| Crystal | Space group | System | Functional | Remark | Result |
|---|---|---|---|---|---|
| amorphous Al2O3 with 7.2 OH per nm² | - | Si atom (bonded to 2 H and 2 N) of intact adsorbed SiH2(NMe2)2, coverage 0.90 per nm² | HSE06 ΔSCF on r²SCAN+rVV10 geometries | not checked against measurements; one small patch, and a learned potential made the glass; the surface is metastable, as it has a lower form | core-level Si 2p3/2 binding-energy shift (relative to Si bonded to 2 H and 2 N in gaseous SiH2(NMe2)2) 0.47 eV |
| disordered RuO2 layer on Ru(0001), with 3.8 OH per nm² (a model of ruthenium's native oxide) | - | reaction [C2H3O2]* + Ru(tmm)(CO)3 → [C2H3O2]Ru(tmm)(CO)2* + CO (Ru(tmm)(CO)3 = tricarbonyl(trimethylenemethane)ruthenium) at a full inhibitor layer of acetic acid (bound by AcOH + OH* → C2H3O2* + H2O; 3.8 per nm²), 1.57 nm² cell, gas at 10 Pa | transition-state theory on optB88-vdW//r²SCAN+rVV10 | not checked against measurements; an unconfirmed saddle; its electronic state is in doubt; one patch of a glass that a learned potential made; with estimated vibrations | log10 of the rate constant of the reaction from the adsorbed state in s⁻¹ (250 °C) -6.1 |
| hydroxylated monoclinic HfO2(-111), with 2.3 terminal OH and 2.3 bridging OH per nm² | - | reaction O-H* + AlEt3 → O-AlEt2* + C2H6 (first ligand exchange), 1.31 nm² cell | r²SCAN+rVV10 | - | zero-point correction to the adsorption energy before reaction 0.01 eV |
| PH(ads) on PtSi(011) (b < a < c setting) with outermost Si layer | - | - | r²SCAN+rVV10//rev-vdW-DF2 | the same calculation in rev-vdW-DF2 missed its lab check | formation energy (against PH3(g) and H2(g)) -0.67 eV |
| indium zinc oxide (amorphous, 2 In per 1 Zn) | - | Zn atom (neighbours O at 1.90, 1.92 and 2.00 Å; H at 1.76 Å; nearest metal Zn at 3.13 Å; 1.76 Å from the defect) at an O vacancy holding one H (charge +1; as H on metal; the missing O was bonded to 3 In and 1 Zn; nearest metals Zn at 2.2 Å, In at 2.2 Å, In at 2.3 Å, In at 2.3 Å and Zn at 3.4 Å) | HSE06 on r²SCAN geometries | such values missed their lab check; a learned potential made the glass; the sign means little, as η is near 1 | quadrupole coupling C_Q of ⁶⁷Zn 21.5 MHz; field-gradient asymmetry η 0.97 |
| an O vacancy with added H near the interface of amorphous Al2O3 on amorphous InGaZnO4 | - | 5.1 Å into the amorphous Al2O3 from interface 1 | HISS | one site in one model; shallow levels aren't counted; the passivant doesn't stay bonded at the defect | stable charge with the Fermi level at the VBM of amorphous InGaZnO4 3 e; stable charge with the Fermi level at the CBM of amorphous InGaZnO4 1 e |
| amorphous mixed oxide of indium, gallium and zinc in the atomic proportions 5:1:6 | - | O atom (bonded to 1 In and 3 Zn; 2.51 Å from the defect) at interstitial H (charge -1; as H on metal; nearest metals Zn at 1.7 Å, Zn at 1.7 Å, Zn at 1.8 Å, In at 2.9 Å and Zn at 3.3 Å) | LAK on r²SCAN geometries | such values missed their lab check; a learned potential made the glass; usually not the lowest form at this charge; includes a lasting rearrangement of the glass | quadrupole coupling C_Q of ¹⁷O 2.61 MHz |
| free-standing (-111) slab of monoclinic (P21/c) HfO<sub>2</sub> with 6 cation layers | - | 2×1 cell, bare, doped with 2 Al for Hf and 1 O vacancy per 87 Å² cell, dopants in the middle layers | LDA on r²SCAN+rVV10 geometries | not checked against measurements | solution energy (taking up corundum and giving off monoclinic HfO2) 1.737 eV per Al; magnitude of the change on doping in the vacuum-level step 0.02 eV |
| TiBr<sub>4</sub>(s) | - | molecular crystal, space group Pa-3, 8 formula units per primitive cell | rev-vdW-DF2 | this method missed its lab check on differences between like compounds; probably too high, as the crystal has no thermal expansion or disorder | sublimation entropy at 298 K and 1 bar 161 J/(mol K) |
| gas-phase reaction SiH3(OEt) → SiH4 + MeCHO | - | - | ωB97M-V//PBE0-D3(BJ) | not checked against measurements | reaction enthalpy at 298 K 145.7 kJ/mol; Gibbs energy of reaction at 298 K and 1 bar 103 kJ/mol; Gibbs energy of reaction at 500 K and 1 bar 73 kJ/mol; Gibbs energy of reaction at 700 K and 1 bar 43 kJ/mol |
| SiH<sub>4</sub>* + F* → SiH<sub>3</sub>* + HF* step on the (110) surface of Mo | - | - | rev-vdW-DF2 | not checked against measurements | reaction energy (each species adsorbed separately) 1.31 eV |
| indium monoarsenide (InAs) | F-43m | In-site Sb at the (111) ISF, charge q = 0, vs. the same site in the bulk crystal | r²SCAN (VASP) | not checked against measurements | site energy (0.4 Å from the fault's middle towards the cation face, in hexagonal stacking) -0.075 eV; site energy (3.1 Å from the fault's middle towards the anion face, in hexagonal stacking) -0.018 eV; site energy (4.0 Å from the fault's middle towards the cation face, in cubic stacking) -0.051 eV; site energy (11.1 Å from the fault's middle towards the cation face, in cubic stacking) -0.003 eV |